## bismuth orthoniobate in No. 13
r2SCAN meta-GGA results
crystal density: 7.66 g/cm3
cohesive energy per atom: 5.63 eV/atom
expt.: BiNbO4 (phase not stated): density 7.297 g/cm³ (from XRD lattice parameters)